Simulation summary

| crystal | space group | system | theory | remark | equilibrium log₁₀[c_pair/(c1 c2)] in dilute solution at 100 °C (c1 and c2 for unpaired atoms, all concentrations per host atom) | equilibrium log₁₀[c_pair/(c1 c2)] in dilute solution at 400 °C (c1 and c2 for unpaired atoms, all concentrations per host atom) |
|---|---|---|---|---|---|---|
| Cu (copper) | Fm-3m | substitutional Ru-F pair (both on Cu sites), 108-site supercell | RPBE on rescaled r2SCAN geometries | not checked against measurements; only an order of magnitude, with no vibrational entropy | 0.7 | 0.5 |